Simulation summary

With DFT-r2SCAN, we obtain for trigonal InN6Re3 (P31) a bulk elastic modulus of 201 GPa.

Calculations on tetragonal Al8NiSc2 (P4/mmm) with DFT-r2SCAN yield a bulk elastic modulus of 101 GPa.